Calculated properties

Crystal & Symmetry & Case & Functional & Remark & Result \\
\hline
tetragonal B1 C1 Hf1 Zr1 & P4/mmm & - & DFT (LDA) & without LO-TO splitting & top optical phonon 598 cm-1 \\
triclinic C4 Ge2 Pb5 Sn1 & P1 & - & DFT-PBEsol & - & energy of formation 1.07 eV/atom \\
monoclinic Ba4 Ge1 S4 Se4 Si1 & Pm & - & DFT (r2SCAN) & without LO-TO splitting & top optical phonon 519 cm-1 \\
tetragonal Cu1 O1 S1 Sc1 & P4/nmm & - & SCAN+rVV10 & - & hole mass (harmonic mean over directions) 0.827 m_e \\
monoclinic H2 S3 Se1 Y2 & Pm & - & r2SCAN+D3(BJ) & - & lattice constant a 5.506 Å; lattice constant b 4.053 Å; lattice constant c 7.859 Å; density 3.362 g/cm³; mean distance to the nearest neighbour 2.049 Å; β of the conventional cell 90.76 ° \\
Au2N2C2SO & Pm & - & r2SCAN+D3(BJ) & - & bulk modulus 16 GPa \\
tetragonal Ba1 Ca2 La1 & P4/mmm & - & PET-OMAD-S (machine-learned potential) & - & energy of formation 0.13 eV/atom \\
monoclinic Co5 Ni1 & P2/m & - & BEEF-vdW & - & net moment 1.47 μB/atom \\
monoclinic Ac1 Na2 S4 Y1 & P2/m & - & DFT-PBEsol & - & bulk modulus 42 GPa \\
tetragonal Al1 As1 B2 P2 & I4̄m2 & -1.5% (100) biaxial strain & DFT-PBEsol & - & volume 14.6 Å³/atom \\
tetragonal Hf3 P4 Sc1 Ti4 & I4mm & - & DFT (r2SCAN) & - & energy of formation -1.22 eV/atom \\
tetragonal Al1 As5 Ga2 In2 & I4̄m2 & +0.8% (001) biaxial strain & hybrid DFT (HSE06) & without LO-TO splitting & top optical phonon 364 cm-1 \\
orthorhombic Al6 Ga3 Hf2 Zr1 & Fmmm & +1.6% biaxial (001) strain at constant perpendicular cell length & DFT (r2SCAN) & without LO-TO splitting & top optical phonon 315 cm-1 \\
rhombohedral Al2 Ga5 P3 Sb4 & R3m & -1.5% (0001) biaxial strain & DFT-PBEsol & - & calculated band gap 0.00 eV \\
MgPt2Co & C2/m & - & DFT (r2SCAN) & - & net moment 0.58 μB/atom \\
La3Tl3SeS2Te3 & Cm & - & DFT-PBEsol & - & longitudinal speed of sound in a polycrystal 2.950 km/s; transverse speed of sound in a polycrystal 1.642 km/s; elastic Debye temperature 170.7 K \\
hexagonal Mo2 N3 Zr1 & P6̄m2 & - & PET-OMAD-S (machine-learned potential) & - & volume 10.4 Å³/atom \\
tetragonal Cs2 Mg1 S4 Si1 & I4̄2m & - & DFT (r2SCAN) & doubtful & hole mass (harmonic mean over directions) 1.918 m_e \\
CsKOsO4 & I-4 & - & DFT-PBEsol & - & volume 25.2 Å³/atom \\
tetragonal Au1 Pd3 & I4/mmm & -2.25% (100) biaxial strain & PET-OMat-S (machine-learned potential) & - & energy relative to the unstrained cell 5.037 meV/atom; mean in-plane stress, positive in tension -2.350 GPa \\
orthorhombic Bi1 F6 Sb1 & Amm2 & - & PET-MAD-S 1.6 (machine-learned potential) & doubtful: the cell and its end members may not have kept one structure & energy of mixing from BiF3 and SbF3 in the Cmcm structure 9.824 meV/atom \\
hexagonal Ba1 Cu3 Ni2 & P6/mmm & - & DFT (r2SCAN) & - & lattice constant a 5.236 Å; lattice constant c 3.943 Å; density 7.900 g/cm³; mean distance to the nearest neighbour 2.574 Å \\
D022 VNi₃ & I4/mmm & - & TM & - & density of states within about 0.2 eV of the Fermi level 0.642 states/eV per atom; mean Fermi velocity 2.771 10⁵ m/s \\
tetragonal Ba1 Cu2 Se2 & I4/mmm & - & DFT (r2SCAN) & - & lowest optical phonon at the zone centre (negative if imaginary) 44.93 cm⁻¹ \\
NaAuSnSe2 & P2/c & - & revTPSS & doubtful: it includes the strain energy of another functional's geometry & energy of formation -0.48 eV/atom \\
trigonal Cd2 Hg1 S6 Zn3 & P3m1 & - & PET-MAD-S 1.6+D3(BJ) (machine-learned potential) & - & shear modulus (Hill average) 20.66 GPa; Young's modulus (Hill average) 56.21 GPa; elastic constant C11 92.51 GPa; elastic constant C12 52.87 GPa; elastic constant C13 47.94 GPa; elastic constant C33 123.4 GPa \\
TiTaGe2 & Pmmm & - & DFT (r2SCAN) & - & energy of formation -0.28 eV/atom \\
tetragonal Co1 K1 O2 & P4/nmm & -2% (001) biaxial strain & AK13 & not the ground state & largest spin moment on one atom 2.932 μB \\
hexagonal La1 Mg1 Zn1 & P6̄2m & - & BEEF-vdW & - & density of states within about 0.2 eV of the Fermi level 0.974 states/eV per atom \\
tetragonal Ag1 Cu3 Pd2 & P4/mmm & - & r2SCAN+SOC & - & density of states within about 0.2 eV of the Fermi level 0.233 states/eV per atom \\
monoclinic Ge1 Li4 N6 Sn1 Sr3 & Cm & - & DD-r2SCANH & - & calculated band gap 3.62 eV \\
tetragonal S3 Te1 Zn4 & I4̄2m & - & DFT (r2SCAN) & - & hole mass (harmonic mean over directions) 0.357 m_e; highest zone-centre vibration of the computed cell 310.6 cm⁻¹ \\